formula  space group  system  functional  remark  result
WMo2Te2Se4  P3m1, #156  -  r2SCAN+rVV10  -  V/N 23 Å3/atom
half-Heusler NiZnSb  -  -  PBEsol+SOC  -  plasma frequency 6.6 eV; rms Fermi velocity √⟨v_F²⟩ 0.86 ×10⁶ m/s; electron–phonon coupling-weighted log-average phonon energy ħω_log 14 meV; ħω̄_2 17 meV; λ⟨(ħω)²⟩ 89 meV²; phonon energy at which the cumulative electron-phonon coupling λ(ω) reaches half its total 16 meV
SnTaV3O12  R3c, #161  -  r2SCAN  signs depend on the cell's orientation  r33 (ionic) 7.29 pm/V; r51 (ionic) 4.30 pm/V; r13 (ionic) 3.91 pm/V; r22 (ionic) 0.87 pm/V
CuAlSnS4  Imma, #74  -  r2SCAN  without LO-TO splitting  highest Γ-point phonon frequency 391 cm⁻¹
BaU2O7  I41/amd  holes  HSE06+SOC  The holes are so heavy that they may hop rather than move in bands, which the calculation assumes  thermopower S with 1e+18 carriers/cm³ at 600 K 840 μV/K; thermopower S with 1e+19 carriers/cm³ at 600 K 641 μV/K; thermopower S with 1e+20 carriers/cm³ at 600 K 443 μV/K; thermopower S with 1e+21 carriers/cm³ at 600 K 243 μV/K
CuSnF6  C2/c, #15  -  r2SCAN  -  rms displacement of Cu along the a axis at 298 K 0.109 Å; Cu rms displacement from equilibrium along b, ⟨u_b²⟩^(1/2), at 298 K 0.092 Å; √⟨u_c²⟩ of Cu at 298 K 0.089 Å; rms displacement of Sn along the a axis at 298 K 0.087 Å; Sn rms displacement from equilibrium along b, ⟨u_b²⟩^(1/2), at 298 K 0.091 Å; √⟨u_c²⟩ of Sn at 298 K 0.080 Å
NaPd3Si2  Imm2, #44  -  HSE06+SOC  -  ratio of c-axis electrical conductivity to relaxation time at 300 K without doping 210 ×10¹⁸ per Ω m s; ratio of c-axis electrical conductivity to relaxation time at 600 K without doping 210 ×10¹⁸ per Ω m s; ratio of c-axis electrical conductivity to relaxation time at 900 K without doping 210 ×10¹⁸ per Ω m s
cubic antiperovskite K3OI  -  -  r2SCAN+rVV10  -  specific heat capacity at constant volume c_V (T = 298 K) 0.459 J/g·K
ordered CdTe0.875Se0.125  F-43m, #216  holes  HSE06+SOC  -  thermopower S with 1e+18 carriers/cm³ at 900 K 616 μV/K; thermopower S with 1e+19 carriers/cm³ at 900 K 421 μV/K; thermopower S with 1e+20 carriers/cm³ at 900 K 230 μV/K; thermopower S with 1e+21 carriers/cm³ at 900 K 77 μV/K
Sr2GeO4 (strontium orthogermanate)  I4/mmm, #139  -  r2SCAN  -  Sr-projected ⟨ω_ph⟩ 153 cm⁻¹; Ge-projected ⟨ω_ph⟩ 276 cm⁻¹; O-projected ⟨ω_ph⟩ 405 cm⁻¹
MnPSe3  C2/m  -  r2SCAN+rVV10  -  Mn-projected ⟨ω_ph⟩ 130 cm⁻¹; P-projected ⟨ω_ph⟩ 378 cm⁻¹; Se-projected ⟨ω_ph⟩ 140 cm⁻¹
Li3P7 (trilithium heptaphosphide)  P212121, #19  holes  r2SCAN+SOC  -  largest ratio of power factor to scattering time at 300 K 6.2 ×10¹⁰ W/(m K² s); largest ratio of power factor to scattering time at 600 K 13 ×10¹⁰ W/(m K² s); largest ratio of power factor to scattering time at 900 K 17 ×10¹⁰ W/(m K² s)